Computed values

Within HSE06 on r2SCAN geometries, an O atom (bonded to 3 Zn at 1.84 to 1.96 Å) in a-InGaZnO4 at a low density of 4.75 g/cm³ (defect-free quenched configuration #6) (remark: such values missed their lab check; a learned potential made the glass) is found to have a nuclear quadrupole coupling constant C_Q of ¹⁷O of 4.80 MHz.